DFT results

orthorhombic HgGaS2Cl (space group Pca2_1) was studied in G0W0@r2SCAN, where its calculated QP gap at the G0W0 level equals 3.15 eV.
Within an optimally tuned hybrid with spin-orbit coupling, trigonal K2SbOF5 (space group P3_1) is found to have a calculated band gap of 7.07 eV.